First-principles data

Formula & Symmetry & System & Functional & Surface energy per unit area [J/m^2] \\
\hline
Ga2GeO5 & Pnma & (010) surface & r2SCAN meta-GGA & 0.60 \\
ordered Mg$_{0.5}$Cd$_{0.5}$SiP$_{2}$ & #82 & (1 0 2)-oriented surface & r²SCAN+rVV10 & 1.01 \\
Ti$_{3}$CaSr$_{2}$O$_{9}$ & #123 & (1 0 0)-oriented surface & r2SCAN meta-GGA & 1.21 \\
SnGaS$_{3}$ & #162 & (11$\bar{2}$1)-oriented surface & r²SCAN+rVV10 & 0.31 \\
RhGa15Ge4Sb8Te4 & Cm & (010) surface & r²SCAN+rVV10 & 0.71 \\
Ga$_{8}$YGd$_{7}$O$_{24}$ & #8 & (1 2 0)-oriented surface & r2SCAN meta-GGA & 1.39 \\
InCd$_{2}$LiS$_{4}$ & #8 & (1 1 $\bar{1}$)-oriented surface & r2SCAN meta-GGA & 0.45 \\
Hg$_{11}$Cs$_{12}$GeSb$_{12}$Se$_{36}$ & #8 & (0 0 1)-oriented surface & r2SCAN meta-GGA & 0.21 \\